Calculations on the $\mathrm{Sn_{Ga}}$-$\mathrm{Li_{Ga}}$ complex in β-gallium sesquioxide (C2/m) (charge 0, spin 1/2, on the Ga site with 6 O at a mean 2.00 Å and the Ga site with 6 O at a mean 2.00 Å, about C1 symmetry, nucleus: Ga with 4 O at 1.81 to 1.90 Å, 1.9 Å from the atom with the most spin) with HSE06 (remark: the isotropic part lacks core polarization) yield an A$_{iso}$(⁶⁹Ga) of -85.6 MHz and an anisotropic part (A∥ − a$_{iso}$)/2 of the ⁶⁹Ga hyperfine interaction of 2.28 MHz.
With r²SCAN on HSE06 geometries, we obtain for Mg on Ga's site next to Mg on Ga's site in wurtzite GaN (P63mc) (charge -1, spin 1/2, about Cs symmetry, nucleus: Ga with 4 N at 1.92 to 1.97 Å, 4.53 Å from the atom with the most spin, mean of 2 alike) (remark: the isotropic part lacks core polarization; in a test radical the isotropic part was over 25% off the all-electron value) an A$_{iso}$(⁶⁹Ga) of -19.3 MHz and an anisotropic part (A∥ − a$_{iso}$)/2 of the ⁶⁹Ga hyperfine interaction of 1.31 MHz.
Calculations on the $\mathrm{V_{Zn}}$-$\mathrm{W_{In}}$ complex in indium gallium zinc oxide (P2/m) (Ga and Zn ordered in rows, charge 0, spin 1/2, on the In site with 6 O at a mean 2.19 Å, about C1 symmetry, nucleus: Ga with 5 O at 1.86 to 2.04 Å, 3.15 Å from the atom with the most spin) with HSE06 (remark: sensitive to the k-mesh; the isotropic part lacks core polarization) yield an A$_{iso}$(⁶⁹Ga) of 165 MHz and an anisotropic part (A∥ − a$_{iso}$)/2 of the ⁶⁹Ga hyperfine interaction of 2.60 MHz.
Calculations on Ga on Al's site next to N on O's site in alpha-Al2O3 (R-3c) (charge +2, spin 1/2, about C1 symmetry, nucleus: Ga with 5 O at 1.82 to 2.13 Å, part of the defect, 2.64 Å from the atom with the most spin) with r²SCAN on HSE06 geometries (remark: the isotropic part lacks core polarization; in a test radical the isotropic part was over 25% off the all-electron value) yield an A$_{iso}$(⁶⁹Ga) of -42.5 MHz and an anisotropic part (A∥ − a$_{iso}$)/2 of the ⁶⁹Ga hyperfine interaction of 1.88 MHz.
With r²SCAN on HSE06 geometries, we obtain for a vacancy of Ga next to interstitial H in zinc-blende GaP (F-43m) (charge 0, spin 1, about C3v symmetry, nucleus: Ga with 4 P at 2.36 to 2.38 Å, 2.36 Å from the atom with the most spin, mean of 6 alike) (remark: rough, as it's sensitive to the k-mesh; the isotropic part lacks core polarization; in a test radical the isotropic part was over 25% off the all-electron value) an A$_{iso}$(⁶⁹Ga) of -12.4 MHz and an anisotropic part (A∥ − a$_{iso}$)/2 of the ⁶⁹Ga hyperfine interaction of 2.83 MHz.
Calculations on a $\mathrm{Hf_{Ga}}$ center in ZB gallium monoarsenide (charge 0, spin 1/2, about D2 symmetry, nucleus: Ga with 4 As at 2.44 to 2.46 Å, 4.06 Å from the atom with the most spin, mean of 4 alike) with r²SCAN on HSE06 geometries (remark: another electronic state than HSE06's; the isotropic part lacks core polarization; in a test radical the isotropic part was over 25% off the all-electron value) yield an A$_{iso}$(⁶⁹Ga) of 96.6 MHz and an anisotropic part (A∥ − a$_{iso}$)/2 of the ⁶⁹Ga hyperfine interaction of 1.60 MHz.